{"compound": "Z-phase NbCrN", "system": "-1.5% biaxial strain parallel to (001)", "method": "PET-MAD-S 1.6 (machine-learned potential)", "energy relative to the unstrained cell [meV/atom]": 11.69, "mean in-plane stress, positive in tension [GPa]": -11.51}
{"compound": "Si2GeSn", "space_group": "P3m1, trigonal", "system": "uniaxially strained by +2.25% along [11-20]", "method": "r²SCAN", "energy relative to the unstrained cell [meV/atom]": 4.557, "uniaxial stress, positive in tension [GPa]": 2.713}
{"compound": "Cs5ClBr4", "space_group": "I4/m, tetragonal", "system": "shear strain of +4.5% between the [100] and [001] directions", "method": "PET-OMat-S (machine-learned potential)", "energy relative to the unstrained cell [meV/atom]": 1.062, "shear stress [GPa]": 0.154}
{"compound": "SnSi7", "space_group": "R3m, rhombohedral", "system": "-1% biaxial strain parallel to (0001)", "method": "PBE", "energy relative to the unstrained cell [meV/atom]": 2.476, "mean in-plane stress, positive in tension [GPa]": -1.737}
{"compound": "Li3N", "space_group": "P6/mmm, hexagonal", "system": "-3% biaxial strain parallel to (10-10)", "method": "PBEsol", "energy relative to the unstrained cell [meV/atom]": 10.25, "mean in-plane stress, positive in tension [GPa]": -4.840}
{"compound": "Ni3Cu3Sn2", "space_group": "Pm", "system": "-1% uniaxial strain along [100]", "method": "PET-MAD-S 1.6 (machine-learned potential)", "energy relative to the unstrained cell [meV/atom]": 0.449, "uniaxial stress, positive in tension [GPa]": -1.141}
{"compound": "MgGeO3", "space_group": "R32, rhombohedral", "system": "under biaxial strain of +1.6% in the (11-20) plane, other dimensions fixed", "method": "rigid-ion Morse (force field)", "energy relative to the unstrained cell [meV/atom]": 7.000, "mean in-plane stress, positive in tension [GPa]": 6.848}
{"compound": "WSeTe", "system": "2D sheet, -2.4% equibiaxial in-plane strain", "method": "PBEsol", "energy relative to the unstrained cell [meV/atom]": 16.27, "mean in-plane stress, positive in tension [N/m]": -3.344}
{"compound": "TiSi2O6", "space_group": "C2", "system": "-3.6% uniaxial strain along [010]", "method": "MACE-MPA-0 (machine-learned potential)", "energy relative to the unstrained cell [meV/atom]": 4.275, "uniaxial stress, positive in tension [GPa]": -2.543}
{"compound": "HfZrO4", "space_group": "Pmmn, orthorhombic", "system": "uniaxially strained by -1% along [100]", "method": "SevenNet-0 (machine-learned potential)", "energy relative to the unstrained cell [meV/atom]": 0.717, "uniaxial stress, positive in tension [GPa]": -2.002}
{"compound": "InGaAl3P5", "space_group": "Imm2, orthorhombic", "system": "-1.2% biaxial strain parallel to (010)", "method": "GFN1-xTB (tight binding)", "energy relative to the unstrained cell [meV/atom]": 2.767, "mean in-plane stress, positive in tension [GPa]": -1.657}
{"compound": "AlB3N4", "space_group": "P-43m, cubic", "system": "uniaxial ε_[111] = +4.5%, ε_⊥ = 0", "method": "SevenNet-0 (machine-learned potential)", "energy relative to the unstrained cell [meV/atom]": 24.68, "uniaxial stress, positive in tension [GPa]": 23.73}
{"compound": "rutile GeO2", "space_group": "P42/mnm", "system": "-1% uniaxial strain along [001]", "method": "PET-OMat-S+D3(BJ) (machine-learned potential)", "energy relative to the unstrained cell [meV/atom]": 1.201, "uniaxial stress, positive in tension [GPa]": -4.083}
{"compound": "WMoS4", "space_group": "P-6m2, hexagonal", "system": "under biaxial strain of +4.5% in the (0001) plane, other dimensions fixed", "method": "GFN1-xTB (tight binding)", "remark": "doubtful: it relaxed to a cell whose proportions differ from the given one's by over 8%", "energy relative to the unstrained cell [meV/atom]": 44.05, "mean in-plane stress, positive in tension [GPa]": 8.316}
{"compound": "Zr3CN", "space_group": "R3c, rhombohedral", "system": "-1% biaxial strain parallel to (10-10)", "method": "PET-OMAD-S (machine-learned potential)", "energy relative to the unstrained cell [meV/atom]": 2.901, "mean in-plane stress, positive in tension [GPa]": -3.279}
{"compound": "Mg14AgSb", "space_group": "P-6m2, hexagonal", "system": "uniaxially strained by -2% along [0001]", "method": "SevenNet-l3i5 (machine-learned potential)", "energy relative to the unstrained cell [meV/atom]": 0.786, "uniaxial stress, positive in tension [GPa]": -0.542}
{"compound": "MgZnO2", "space_group": "P3m1, trigonal", "system": "+1% biaxial strain parallel to (0001)", "method": "LAK", "energy relative to the unstrained cell [meV/atom]": 1.698, "mean in-plane stress, positive in tension [GPa]": 2.321}
{"compound": "SnSi5C6", "space_group": "P3m1, trigonal", "system": "uniaxially strained by -3% along [1-100]", "method": "PBEsol", "energy relative to the unstrained cell [meV/atom]": 12.99, "uniaxial stress, positive in tension [GPa]": -12.30}
{"compound": "fluorite CaF2", "system": "shear strain of +6.75% between the [001] and [110] directions", "method": "PBEsol", "energy relative to the unstrained cell [meV/atom]": 6.256, "shear stress [GPa]": 2.222}
{"compound": "TiSn3S8", "space_group": "R-3m, rhombohedral", "system": "uniaxially strained by +3% along [11-20]", "method": "PET-MAD-S 1.6 (machine-learned potential)", "energy relative to the unstrained cell [meV/atom]": 4.169, "uniaxial stress, positive in tension [GPa]": 1.895}
{"compound": "Sc2Ge2Te5", "space_group": "P-3m1", "system": "+0.75% biaxial strain in the (0001) plane", "method": "rev-vdW-DF2", "energy relative to the unstrained cell [meV/atom]": 0.768, "mean in-plane stress, positive in tension [GPa]": 0.607}
{"compound": "BaTiTe2H2", "space_group": "Pmm2, orthorhombic", "system": "+0.75% biaxial strain parallel to (100)", "method": "SevenNet-0 (machine-learned potential)", "energy relative to the unstrained cell [meV/atom]": 0.706, "mean in-plane stress, positive in tension [GPa]": 0.724}
{"compound": "WMoN2", "space_group": "Cc, monoclinic", "system": "-3% biaxial strain parallel to (001)", "method": "r²SCAN", "remark": "doubtful", "energy relative to the unstrained cell [meV/atom]": 34.87}
{"compound": "LuNi2B2C", "space_group": "I4/mmm, tetragonal", "system": "uniaxially strained by +1.5% along [110]", "method": "MACE-MPA-0 (machine-learned potential)", "energy relative to the unstrained cell [meV/atom]": 2.021, "uniaxial stress, positive in tension [GPa]": 4.008}